Computed values

| Compound | System | Theory | Remark | Result |
|---|---|---|---|---|
| reaction Rh(acac)(cod)* + O* → Rh(acac)* + cyclo[CH(O)CH2CH2CHCHCH2CH2CH]* on Rh(100) | acac: acetylacetonate, cod: 1,5-cyclooctadiene | harmonic transition-state theory on RPBE//rev-vdW-DF2 | close to its periodic image, so may depend on the cell's size; only an estimate, as no saddle converged | lg(k<sub>f</sub>/s⁻¹) at 200 °C, site-normalised, unit coverages -12.0; lg(k<sub>f</sub>/s⁻¹) at 300 °C, site-normalised, unit coverages -7.6; lg(k<sub>f</sub>/s⁻¹) at 400 °C, site-normalised, unit coverages -4.6; base-10 logarithm of the per-site reverse rate constant in s⁻¹ at 300 °C and unit coverages -1.4 |
| the reaction HCOOH* → HCOO* + H* on Ru(10-15) precovered with 5.9 C2H5 per nm² | 1.35 nm² cell | harmonic transition-state theory on optB88-vdW//rev-vdW-DF2 | the same calculation in rev-vdW-DF2 missed its lab check on clean surfaces' barriers; the layer rearranges into a higher form than its reference, and a lower one may exist; the layer has a lower arrangement that the search missed; the search may have missed a lower arrangement of the layer | log₁₀ of the forward rate constant k<sub>f</sub> (s⁻¹) at 200 °C 12.1; log₁₀ of the forward rate constant k<sub>f</sub> (s⁻¹) at 300 °C 12.3; log₁₀ of the forward rate constant k<sub>f</sub> (s⁻¹) at 400 °C 12.4 |
| O<sub>2</sub>* → 2 O* on Cp-precovered Ir(211) (1.6 Cp/nm²) | simulation cell of 1.82 nm² in the surface plane | harmonic transition-state theory on optB88-vdW//rev-vdW-DF2 | the same calculation in rev-vdW-DF2 missed its lab check on clean surfaces' barriers | log₁₀ of the forward rate constant k<sub>f</sub> (s⁻¹) at 200 °C 12.9; log₁₀ of the forward rate constant k<sub>f</sub> (s⁻¹) at 300 °C 12.9; log₁₀ of the forward rate constant k<sub>f</sub> (s⁻¹) at 400 °C 12.9; base-10 logarithm of the per-site reverse rate constant in s⁻¹ at 300 °C and unit coverages -9.8 |
| *Al(N(CH<sub>3</sub>)<sub>2</sub>)3F → *Al(N(CH<sub>3</sub>)<sub>2</sub>)2F + *N(CH<sub>3</sub>)<sub>2</sub> on RuAl(110) (Al/Ru termination) | - | harmonic transition-state theory on rev-vdW-DF2 | this method missed its lab check on barriers | log₁₀ of the forward rate constant k<sub>f</sub> (s⁻¹) at 200 °C 10.1; log₁₀ of the forward rate constant k<sub>f</sub> (s⁻¹) at 300 °C 10.5; log₁₀ of the forward rate constant k<sub>f</sub> (s⁻¹) at 400 °C 10.8; base-10 logarithm of the per-site reverse rate constant in s⁻¹ at 300 °C and unit coverages 6.0 |
| the reaction MoO2(CH3)I* + H* → MoO2I* + CH4* on Mo(111) | - | harmonic transition-state theory on optB88-vdW//rev-vdW-DF2 | the same calculation in rev-vdW-DF2 missed its lab check on barriers | lg(k<sub>f</sub>/s⁻¹) at 200 °C, site-normalised, unit coverages 4.0; lg(k<sub>f</sub>/s⁻¹) at 300 °C, site-normalised, unit coverages 5.8; lg(k<sub>f</sub>/s⁻¹) at 400 °C, site-normalised, unit coverages 7.0 |
| CH<sub>2</sub>CN(a) → CHCN(a) + H(a) on the Al-terminated (100) face of NiAl | - | harmonic transition-state theory on r2SCAN+rVV10//rev-vdW-DF2 | the same calculation in rev-vdW-DF2 missed its lab check on barriers | log₁₀ of the forward rate constant k<sub>f</sub> (s⁻¹) at 200 °C -2.7; log₁₀ of the forward rate constant k<sub>f</sub> (s⁻¹) at 300 °C 0.2; log₁₀ of the forward rate constant k<sub>f</sub> (s⁻¹) at 400 °C 2.2; base-10 logarithm of the per-site reverse rate constant in s⁻¹ at 300 °C and unit coverages -0.1 |
| elementary step NH<sub>3</sub>(ads) + Cl(ads) → NH<sub>2</sub>(ads) + HCl(ads) on θ-CuAl<sub>2</sub>(101) (Al/Cu termination) | - | harmonic transition-state theory on r2SCAN+rVV10//rev-vdW-DF2 | the same calculation in rev-vdW-DF2 missed its lab check on barriers | lg(k<sub>f</sub>/s⁻¹) at 200 °C, site-normalised, unit coverages -2.4; lg(k<sub>f</sub>/s⁻¹) at 300 °C, site-normalised, unit coverages 0.3; lg(k<sub>f</sub>/s⁻¹) at 400 °C, site-normalised, unit coverages 2.2; base-10 logarithm of the per-site reverse rate constant in s⁻¹ at 300 °C and unit coverages 10.5 |
| cleavage of Si<sub>2</sub>H<sub>6</sub>* to 2 SiH<sub>3</sub>* on Si-terminated tetragonal MoSi<sub>2</sub>(112) at 4.8 nm⁻² Cl precoverage | simulation cell of 1.24 nm² in the surface plane | harmonic transition-state theory on r2SCAN+rVV10//rev-vdW-DF2 | the same calculation in rev-vdW-DF2 missed its lab check on clean surfaces' barriers; the surface itself rearranges; the layer rearranges into a higher form than its reference, and a lower one may exist; DFT didn't follow the whole path; further bonds break past the saddle | log₁₀ of the forward rate constant k<sub>f</sub> (s⁻¹) at 200 °C 3.7; log₁₀ of the forward rate constant k<sub>f</sub> (s⁻¹) at 300 °C 5.0; log₁₀ of the forward rate constant k<sub>f</sub> (s⁻¹) at 400 °C 6.0; base-10 logarithm of the per-site reverse rate constant in s⁻¹ at 300 °C and unit coverages -0.4; base-10 logarithm of the reaction probability per incident gas molecule at 300 °C, if not blocked by the layer -8.6 |